Simulation summary

r²SCAN+SOC run on Cs2TlCaCl5 (cesium thallium calcium chloride) (space group P4/mmm) finished: VB spin splitting = 0.00 meV, valence-band spin-splitting coefficient α = 0.00 eV Å, spin-splitting energy ΔE (CB) = 0.00 meV, SOC-induced spin-splitting parameter α (conduction band) = 0.00 eV Å
r²SCAN+SOC run on Ce1 O5 Se1 (space group C2/c) finished: VB spin splitting = 0.00 meV, valence-band spin-splitting coefficient α = 0.00 eV Å, spin-splitting energy ΔE (CB) = 0.00 meV, SOC-induced spin-splitting parameter α (conduction band) = 0.00 eV Å
r²SCAN+SOC run on B3 In1 O6 (space group Ibam) finished: VB spin splitting = 0.00 meV, valence-band spin-splitting coefficient α = 0.00 eV Å, spin-splitting energy ΔE (CB) = 0.00 meV, SOC-induced spin-splitting parameter α (conduction band) = 0.00 eV Å
r²SCAN+SOC run on Sr3WO6 (space group R-3) finished: VB spin splitting = 0.00 meV, valence-band spin-splitting coefficient α = 0.00 eV Å, spin-splitting energy ΔE (CB) = 0.00 meV, SOC-induced spin-splitting parameter α (conduction band) = 0.00 eV Å
r²SCAN+SOC run on Tl2CaP2O6 (space group R-3m) finished: VB spin splitting = 0.00 meV, valence-band spin-splitting coefficient α = 0.00 eV Å, spin-splitting energy ΔE (CB) = 0.00 meV, SOC-induced spin-splitting parameter α (conduction band) = 0.00 eV Å
r²SCAN+SOC run on C8H11NO2S (space group P-1) finished: VB spin splitting = 0.00 meV, valence-band spin-splitting coefficient α = 0.00 eV Å, spin-splitting energy ΔE (CB) = 0.00 meV, SOC-induced spin-splitting parameter α (conduction band) = 0.00 eV Å
r²SCAN+SOC run on CsVMoO6 (cesium vanadium molybdenum oxide) (space group P3) finished: VB spin splitting = 0.00 meV, spin-splitting energy ΔE (CB) = 0.00 meV
r²SCAN+SOC run on cesium carbonate (space group Pnma) finished: VB spin splitting = 0.00 meV, valence-band spin-splitting coefficient α = 0.00 eV Å, spin-splitting energy ΔE (CB) = 0.00 meV, SOC-induced spin-splitting parameter α (conduction band) = 0.00 eV Å